Within DFT (PBE), InAlSb2 [Pmn21] (+1.5% biaxial strain in the (100) plane) is found to have an elastic strain energy of 3.650 meV/atom and a half-trace of the in-plane stress tensor (compression negative) of 1.102 GPa.